Calculated properties

With HSE06, we obtain for molecular O2 trapped interstitially in an amorphous In/Ga/Zn oxide, In:Ga:Zn = 2:1:3 (located by a void, where at net charge 0 it sits as triplet molecular O2, one O free of metal bonds and the other forming a 2.39 Å Zn–O bond, electron chemical potential at the CBM, gaseous O2 as reference state) (remark: a learned potential made the glass; not checked against measurements, and a related check on crystals missed; without dispersion; one site in one model) a charged-state formation energy (q = -2) of 0.11 eV.